formula & space group & functional & calculated E$_g$ [eV] \\
\hline
Na$_2$MgSiS$_4$ & C2 & HSE06 & 4.5 \\
Sb$_4$O$_5$ & I$\bar{4}$m2 & r2SCAN & 2.5 \\
LiPbF$_3$ & R3c & r2SCAN & 4.8 \\
ZnHfN$_2$ & P3m1 & HSE06 & 3.4 \\